Computed values

With r2SCAN+rVV10, we obtain for Ba1 Cl8 Ga2 U1 (Pmmm) a magnetisation of 0.069 T.
With hybrid DFT (HSE06), we obtain for Ag2 Au1 Cu1 F6 (P-1) a calculated band gap of 2.56 eV.
Calculations on Pd1 Sb1 U1 (P6_3/mmc) with DFT (r2SCAN) yield an electrons per atom (filled shells, U 6d) of 2.4, a band centre from the Fermi level (filled shells, U 6d) of -2.99 eV, an electrons per atom (filled shells, U 5f) of 3.1, a band centre from the Fermi level (filled shells, U 5f) of -0.63 eV, an electrons per atom (filled shells, Pd 4d) of 9.3 and a band centre from the Fermi level (filled shells, Pd 4d) of -3.40 eV.
With hybrid DFT (HSE06), we obtain for SrUF6 (Fm-3m) a calculated band gap of 3.62 eV.
Calculations on C6H8Cl2N4 (C2/c) with r2SCAN+rVV10 yield an electrons per atom (filled shells, C 2p) of 2.8, a band centre from the valence band top (filled shells, C 2p) of -5.46 eV, an electrons per atom (filled shells, H 1s) of 0.6, a band centre from the valence band top (filled shells, H 1s) of -7.66 eV, an electrons per atom (filled shells, N 2p) of 3.3 and a band centre from the valence band top (filled shells, N 2p) of -6.77 eV.
Calculations on C22H20B2F8N4 (P-1) with r2SCAN+rVV10 yield a mean Bader basin volume (C) of 10.0 Å³, a mean Bader basin volume (H) of 5.5 Å³, a mean Bader basin volume (B) of 1.0 Å³, a mean Bader basin volume (N) of 14.1 Å³ and a mean Bader basin volume (F) of 15.9 Å³.
With DFT (r2SCAN), we obtain for Sc1 Se2 Y1 (R3m) an electrons per atom (filled shells, Y 4d) of 2.2, an electrons per atom (filled shells, Sc 3d) of 2.0, a band centre from the Fermi level (filled shells, Sc 3d) of -2.71 eV, an electrons per atom (filled shells, Se 4p) of 4.6 and a band centre from the Fermi level (filled shells, Se 4p) of -5.04 eV.
Calculations on KAl5S8 (C2/m) with r2SCAN + spin-orbit coupling yield a valence spin splitting of 0.00 meV, a valence spin splitting coefficient α of 0.00 eV Å, a conduction spin splitting of 0.00 meV and a conduction spin splitting coefficient α of 0.00 eV Å.